Simulation summary

reaction NiO(tmeda)* → NiO* + tmeda* on Ni(111), tmeda: tetramethylethylenediamine / rev-vdW-DF2 (remark: the saddle has no imaginary mode on a rigid slab; DFT didn't follow the whole path) / r(Ni···N) of the scissile bond in the transition structure: 3.49 angstrom / net charge on the adsorbate at the saddle point (Bader partitioning): -0.53 e / ZPE correction to the forward barrier: -0.13 eV
reaction Ni(iPr-dad)2* → Ni(iPr-dad)* + iPr-dad* on Ni/Si-terminated NiSi(111) precovered with 1.3 N(CH3)2 per nm², 1.54 nm² cell, iPr-dad: 1,4-diisopropyl-1,4-diazabutadiene / rev-vdW-DF2 (remark: the barrier may be too high, as the path starts above the reactants' lowest state; DFT didn't follow the whole path) / r(Ni···N) of the scissile bond in the transition structure: 1.99 angstrom / magnitude of the imaginary frequency at the transition state in the rigid-slab approximation: 33 cm⁻¹ / net charge on the adsorbate at the saddle point (Bader partitioning): -0.58 e / ZPE correction to the forward barrier: -0.03 eV